Relaxed structures from a DFT study of a free-standing (001) film of 6 cation layers cut from monoclinic (P21/c) ZrO2; 2×1 cell, bare, doped with 1 Zn for Zr and 1 O vacancy per 54 Å² cell

They can include metastable forms, forms that only their symmetry keeps from distorting, and reference structures, such as a clean host or a free molecule. Many lattices were held, and may come from another functional. Learned potentials proposed many of the starting structures, and made any amorphous part.

A film (47 O, 1 Zn and 23 Zr atoms), relaxed in r2SCAN+rVV10:
71
Lattice="10.2594 0 0 0 5.2336 0 0 0 29.3" pbc="T T F"
O 9.241 1.48 6.985
O 6.878 4.333 7.02
O 4.014 4.366 7.048
O 1.052 4.086 7.197
Zr 8.048 0.337 8.004
Zr 5.493 3.382 7.994
Zr 0.093 2.676 8.133
Zr 2.552 4.858 8.266
O 1.639 1.482 8.631
O 6.697 1.749 8.575
O 8.984 3.985 9.133
O 3.897 3.611 9.448
O 3.861 0.942 9.581
O 9.129 1.338 9.661
O 6.358 4.093 9.754
O 1.248 3.832 9.861
Zr 2.619 2.295 10.498
Zr 7.605 2.495 10.468
Zr 9.996 5 10.834
Zr 4.816 4.984 10.908
O 6.372 1.15 11.318
O 1.252 1.048 11.363
O 8.433 3.912 11.793
O 3.28 3.856 11.941
O 3.695 1.279 12.193
O 8.808 1.315 12.196
O 0.558 4.148 12.627
O 5.757 4.108 12.612
Zr 7.288 0.226 13.116
Zr 2.137 0.181 13.151
Zr 4.399 2.825 13.535
Zr 9.548 2.802 13.502
O 0.879 1.554 13.99
O 6.001 1.555 13.968
O 2.85 3.938 14.537
O 8.004 3.936 14.454
O 3.273 1.281 14.817
O 8.4 1.271 14.812
O 0.117 3.605 15.331
O 5.261 3.657 15.309
Zr 1.717 2.356 15.81
Zr 6.857 2.393 15.754
Zr 3.983 5.007 16.173
Zr 9.123 4.985 16.15
O 0.471 0.97 16.628
O 5.569 1.056 16.616
O 2.443 3.896 17.149
O 7.561 3.891 17.091
O 2.844 1.317 17.483
O 7.961 1.328 17.455
O 9.955 4.146 17.956
O 4.818 4.225 17.989
Zr 1.357 0.092 18.439
Zr 6.372 0.295 18.431
Zr 8.635 2.848 18.76
Zr 3.535 2.864 18.884
O 10.2 1.421 19.262
O 5.09 1.552 19.372
O 1.873 3.744 19.703
O 7.229 4.088 19.664
O 2.435 1.184 20.164
O 7.55 1.444 20.18
O 9.587 3.611 20.613
O 4.4 3.772 20.637
Zr 0.765 2.2 20.881
Zn 4.072 0.381 20.987
Zr 6.05 2.72 21.197
Zr 8.409 5.098 21.29
O 9.959 0.985 22.017
O 5.204 1.322 22.168
O 7.216 3.965 22.315

A film (47 O, 1 Zn and 23 Zr atoms), relaxed in r2SCAN+rVV10:
71
Lattice="10.2594 0 0 0 5.2336 0 0 0 29.3" pbc="T T F"
O 9.12 1.436 6.997
O 6.775 4.292 7.012
O 3.912 4.343 7.051
O 0.96 4.015 7.187
Zr 7.922 0.299 8.018
Zr 5.385 3.351 7.989
Zr 10.236 2.634 8.137
Zr 2.439 4.809 8.27
O 6.566 1.709 8.599
O 1.5 1.416 8.659
O 8.884 3.96 9.123
O 3.789 3.552 9.447
O 3.734 0.884 9.596
O 8.995 1.311 9.679
O 6.255 4.074 9.742
O 1.148 3.794 9.85
Zr 2.503 2.246 10.51
Zr 7.466 2.45 10.488
Zr 9.892 4.958 10.822
Zr 4.699 4.927 10.915
O 1.121 1.028 11.399
O 6.237 1.11 11.363
O 8.343 3.863 11.779
O 3.187 3.795 11.945
O 3.575 1.213 12.206
O 8.677 1.254 12.215
O 5.69 3.988 12.571
O 0.484 4.061 12.567
Zr 7.174 0.15 13.13
Zr 2.019 0.126 13.164
Zr 4.313 2.759 13.543
Zr 9.458 2.755 13.475
O 0.74 1.462 14.047
O 5.83 1.381 14.07
O 7.922 3.859 14.425
O 2.803 3.901 14.526
O 8.282 1.198 14.834
O 3.155 1.263 14.818
O 0.102 3.673 15.199
O 5.229 3.641 15.283
Zr 6.758 2.279 15.8
Zr 1.601 2.36 15.804
Zr 9.021 4.895 16.135
Zr 3.942 4.995 16.163
O 0.249 1.073 16.742
O 5.346 1.241 16.887
O 7.675 3.619 17.022
O 2.427 3.882 17.111
O 2.704 1.264 17.39
O 7.815 1.065 17.523
O 10.082 3.905 17.779
O 4.884 4.214 17.908
Zn 4.068 2.498 18.046
Zr 1.282 0.037 18.297
Zr 8.794 2.594 18.644
Zr 6.215 0.205 18.737
O 10.09 1.102 19.402
O 7.584 4.034 19.533
O 4.991 1.751 19.609
O 2.239 0.449 20.069
O 7.601 1.438 20.225
O 10.118 3.579 20.399
O 5.237 4.538 20.611
Zr 0.975 1.975 21.033
Zr 8.857 5.093 21.045
Zr 4.033 0.896 21.191
Zr 6.43 2.979 21.182
O 2.72 2.326 21.816
O 10.092 0.928 22.174
O 7.742 4.012 22.221
O 5.41 1.756 22.303

A film (47 O, 1 Zn and 23 Zr atoms), relaxed in r2SCAN+rVV10:
71
Lattice="10.2594 0 0 0 5.2336 0 0 0 29.2" pbc="T T F"
O 9.013 1.52 6.991
O 3.811 4.438 7.049
O 6.673 4.377 7.001
O 0.869 4.086 7.176
Zr 7.813 0.386 8.012
Zr 5.281 3.441 7.98
Zr 10.129 2.718 8.13
Zr 2.334 4.891 8.268
O 6.454 1.796 8.595
O 1.379 1.488 8.673
O 8.785 4.052 9.106
O 3.684 3.632 9.442
O 3.621 0.966 9.597
O 8.882 1.401 9.674
O 6.153 4.168 9.731
O 1.047 3.881 9.841
Zr 2.393 2.328 10.51
Zr 7.354 2.536 10.484
Zr 9.788 5.044 10.809
Zr 4.595 5.009 10.911
O 1 1.129 11.42
O 6.125 1.2 11.368
O 8.251 3.942 11.759
O 3.089 3.871 11.94
O 3.466 1.285 12.207
O 8.569 1.328 12.208
O 0.402 4.117 12.533
O 5.595 4.071 12.556
Zr 7.064 0.241 13.135
Zr 1.912 0.195 13.162
Zr 4.212 2.84 13.539
Zr 9.374 2.826 13.451
O 0.593 1.473 14.098
O 5.741 1.486 14.086
O 7.869 3.936 14.394
O 2.71 3.998 14.522
O 8.171 1.304 14.822
O 3.037 1.355 14.812
O 0.054 3.782 15.161
O 5.147 3.753 15.232
Zr 1.462 2.399 15.825
Zr 6.686 2.435 15.806
Zr 8.963 5.02 16.102
Zr 3.863 5.075 16.122
O 5.182 1.407 16.812
O 0.046 1.291 16.863
O 7.337 4.082 16.898
O 2.508 3.719 17.124
O 2.621 1.122 17.378
O 7.795 1.331 17.498
O 9.95 3.912 17.696
O 4.831 4.275 17.924
Zn 1.21 5.097 18.034
Zr 3.939 2.461 18.268
Zr 6.588 5.178 18.609
Zr 9.299 2.298 18.679
O 5.458 1.571 19.423
O 7.862 3.727 19.439
O 0.352 0.775 19.557
O 3.035 2.147 20.041
O 7.945 1.12 20.162
O 0.08 3.247 20.41
O 5.533 4.325 20.476
Zr 4.329 0.642 21.041
Zr 6.721 2.717 21.032
Zr 9.131 4.811 21.03
Zr 1.241 1.66 21.148
O 2.571 0.272 21.799
O 10.099 0.798 22.209
O 5.436 1.71 22.184
O 7.943 3.731 22.156

A film (47 O, 1 Zn and 23 Zr atoms), relaxed in r2SCAN+rVV10:
71
Lattice="10.2594 0 0 0 5.2336 0 0 0 29.2" pbc="T T F"
O 6.794 4.563 6.998
O 9.03 1.763 7.135
O 3.908 4.734 7.141
O 1.131 3.911 7.293
Zr 5.372 3.653 7.951
Zr 7.8 0.611 8.118
Zr 10.12 2.882 8.351
Zr 2.394 4.97 8.386
O 6.384 1.981 8.739
O 9.029 4.487 9.056
O 1.096 1.366 9.185
O 3.723 3.669 9.453
O 3.6 1.039 9.635
O 6.235 4.416 9.664
O 8.783 1.746 9.795
O 1.171 4.047 10.015
Zr 2.448 2.413 10.655
Zr 7.179 2.7 10.671
Zr 10.008 0.258 10.791
Zr 4.624 5.08 10.92
O 6.101 1.19 11.465
O 8.518 4.116 11.646
O 0.779 1.909 11.825
O 3.343 3.794 11.992
O 3.476 1.217 12.18
O 8.482 1.509 12.23
O 5.908 3.82 12.316
O 0.49 4.695 12.654
Zr 7.274 0.111 13.096
Zr 9.719 2.979 13.058
Zn 2.282 5.135 13.221
Zr 4.447 2.646 13.442
O 5.885 1.246 14.076
O 8.108 3.736 14.299
O 3.003 3.723 14.544
O 3.144 1.133 14.748
O 8.392 0.985 14.794
O 0.257 3.248 14.993
O 5.461 3.598 15.116
Zr 6.988 2.225 15.677
Zr 1.907 2.344 15.821
Zr 9.266 4.723 15.959
Zr 4.176 4.922 16.028
O 0.604 0.771 16.407
O 5.676 1.004 16.685
O 7.795 3.684 16.972
O 2.662 3.818 17.072
O 8.142 1.083 17.41
O 2.991 1.236 17.35
O 0.027 3.746 17.743
O 5.077 3.997 17.8
Zr 1.477 0.05 18.278
Zr 6.552 0.067 18.377
Zr 8.947 2.54 18.679
Zr 3.714 2.779 18.75
O 10.195 0.918 19.4
O 5.049 1.223 19.392
O 7.444 3.706 19.508
O 2.441 4.134 19.637
O 2.402 1.458 19.783
O 7.571 1.06 20.075
O 9.878 3.292 20.56
O 4.69 3.602 20.57
Zr 3.736 0.214 20.965
Zr 6.215 2.368 21.081
Zr 0.805 1.665 21.183
Zr 8.528 4.7 21.159
O 5.227 1.002 22.042
O 2.269 0.704 22.176
O 9.683 0.704 22.152
O 7.345 3.57 22.202

A film (47 O, 1 Zn and 23 Zr atoms), relaxed in r2SCAN+rVV10:
71
Lattice="10.2594 0 0 0 5.2336 0 0 0 29.3" pbc="T T F"
O 9.181 1.435 7.017
O 6.852 4.287 7.017
O 3.983 4.343 7.065
O 1.041 3.992 7.195
Zr 7.98 0.299 8.04
Zr 5.46 3.35 7.995
Zr 0.032 2.635 8.156
Zr 2.507 4.802 8.282
O 6.624 1.707 8.619
O 1.531 1.393 8.714
O 8.961 3.974 9.137
O 3.858 3.542 9.459
O 3.79 0.88 9.595
O 9.051 1.323 9.698
O 6.329 4.08 9.738
O 1.226 3.806 9.859
Zr 2.562 2.243 10.512
Zr 7.523 2.444 10.52
Zr 9.962 4.969 10.834
Zr 4.774 4.93 10.917
O 6.316 1.083 11.366
O 1.163 1.067 11.472
O 8.423 3.874 11.795
O 3.249 3.801 11.957
O 3.635 1.206 12.193
O 8.747 1.253 12.23
O 5.77 3.949 12.534
O 0.568 4.037 12.548
Zr 7.294 0.082 13.142
Zr 2.064 0.126 13.174
Zr 4.375 2.754 13.507
Zr 9.54 2.754 13.529
O 5.915 1.366 14.004
O 0.748 1.382 14.203
O 7.912 3.693 14.405
O 2.891 3.909 14.528
O 8.358 1.077 14.831
O 3.215 1.276 14.771
O 0.228 3.753 15.146
O 5.3 3.641 15.246
Zr 6.851 2.282 15.603
Zr 1.689 2.482 15.78
Zn 9.638 0.072 15.938
Zr 4.023 5.037 16.109
O 5.531 1.069 16.637
O 0.237 1.619 17.06
O 2.442 4.02 17.131
O 2.844 1.405 17.356
O 7.711 1.813 17.486
O 9.984 4.276 17.779
O 4.962 4.21 17.886
Zr 1.322 0.304 18.372
Zr 6.344 0.466 18.467
Zr 9.111 2.727 18.667
Zr 3.519 3.05 18.785
O 7.539 4.128 19.182
O 4.873 1.517 19.451
O 10.057 1.036 19.674
O 2.323 4.41 19.725
O 2.247 1.747 19.881
O 7.426 1.394 20.118
O 9.846 3.504 20.573
O 4.614 3.941 20.565
Zr 3.601 0.486 21.034
Zr 8.51 5.014 21.01
Zr 6.081 2.659 21.101
Zr 0.668 1.883 21.375
O 7.26 3.925 22.041
O 5.045 1.373 22.108
O 2.138 0.87 22.283
O 9.503 0.934 22.271

A film (47 O, 1 Zn and 23 Zr atoms), relaxed in r2SCAN+rVV10:
71
Lattice="10.2594 0 0 0 5.2336 0 0 0 29.3" pbc="T T F"
O 5.951 4.884 6.982
O 8.326 1.888 7.179
O 3.188 0.132 7.331
O 0.347 4.219 7.332
Zr 4.505 3.987 7.956
Zr 6.974 0.862 8.138
Zr 9.395 3.08 8.34
Zr 1.62 5.228 8.498
O 5.716 2.399 8.663
O 8.058 4.517 9.097
O 0.329 1.593 9.236
O 2.774 3.635 9.218
O 5.407 4.834 9.629
O 8.021 1.851 9.902
O 0.306 4.165 9.979
O 2.699 1.079 10.156
Zr 6.629 3.284 10.504
Zr 9.247 0.403 10.801
Zr 1.606 2.749 10.788
Zr 4.175 0.301 11.194
O 5.392 1.936 11.469
O 8.077 4.196 11.699
O 3.06 3.85 11.913
O 0.595 1.159 11.958
O 5.652 4.333 12.272
O 8.365 1.335 12.511
O 0.556 3.682 12.479
O 3.404 1.041 13.009
Zr 4.625 2.783 13.34
Zr 1.832 4.924 13.477
Zr 7.219 5.124 13.49
Zr 9.78 2.335 13.607
O 5.979 1.455 14.179
O 8.339 3.688 14.424
O 3.057 3.527 14.499
O 1.083 1.356 14.557
O 5.767 3.896 14.83
O 0.61 3.965 15.03
O 8.502 1.055 15.068
Zr 6.941 2.433 15.874
Zr 1.867 2.673 16.124
Zn 4.772 4.894 16.195
Zr 9.491 4.925 16.253
O 6.183 0.809 16.833
O 8.54 3.272 16.951
O 0.643 1.179 17.096
O 3.225 4.065 17.058
O 3.255 1.475 17.184
O 5.866 3.474 17.535
O 0.729 3.706 17.681
O 8.558 0.664 17.864
Zr 2.062 0.088 18.33
Zr 9.629 2.293 18.638
Zr 4.223 2.762 18.618
Zr 6.859 5.042 18.626
O 5.477 1.217 19.378
O 8.103 3.454 19.468
O 3.081 4.107 19.623
O 0.433 0.565 19.679
O 2.918 1.464 19.787
O 5.55 3.863 20.202
O 7.897 0.761 20.346
O 0.228 3.067 20.492
Zr 4.265 0.216 20.937
Zr 6.776 2.351 21.03
Zr 9.161 4.546 21.129
Zr 1.274 1.454 21.328
O 5.484 1.306 22.053
O 2.744 0.403 22.156
O 7.934 3.443 22.181
O 10.15 0.539 22.318
